In dangling bond (back-bonded to two P and one O) near the Al2O3/In-terminated InP(001) interface, 0.4 Å into the InP from interface 2, the lower cation-terminated (001) face of InP against Al2O3, total charge 0, reaction: In• + H2 → In-H + H by RPBE (remark: one path at one site in one model; the released atom ends up bonded, not free; may include a change elsewhere in the stack; not checked against measurements) => reaction energy at infinite separation of reactants and products 2.18 eV
N DB with two Si back bonds near the Si3N4/(001) Si interface, 0.4 Å into the Si from interface 1, total charge 0, reaction: N• + H2 → N-H + H by r²SCAN (remark: one path at one site in one model; the released atom ends up bonded, not free; not checked against measurements) => reaction energy at infinite separation of reactants and products 0.79 eV